formula, symmetry, case, method, remark, average lateral strain [%]
tetragonal perovskite BTO, -, uniaxially strained by -0.5% along [001], PBE, -, 0.107
WMoRu₆, P6̄m2, uniaxially strained by +1% along [0001], PBE, -, -0.241
SnGeO₂, P4/nmm, uniaxially strained by +3% along [110], rev-vdW-DF2, -, -0.407
KLi2AuO2, I4mm, +1% uniaxial strain along [110], PBE, -, -0.125
La2AuAgAl6, P4mm, +2% uniaxial strain along [010], PBEsol, -, -0.505
FeSe, P4/nmm, +1.5% uniaxial strain along [110], rev-vdW-DF2, doubtful, -0.396
trigonal selenium, -, uniaxially strained by -2.25% along [112̄0], PBE+D3(BJ), -, 0.524
ZrTaWC₃, P3̄m1, uniaxially strained by -0.8% along [11̄00], PBEsol, -, 0.209
wurtzite copper(I) chloride, -, uniaxially strained by +1.6% along [11̄00], PBE, -, -0.612
CuCrS2, R-3m, -1% uniaxial strain along [0001], PBEsol, -, 0.503
TiCrC₂, R3̄m, uniaxially strained by -3.6% along [0001], PBEsol, -, 0.948
Sn₂GeSi, P4̄m2, uniaxially strained by +1% along [110], r2SCAN, -, -0.287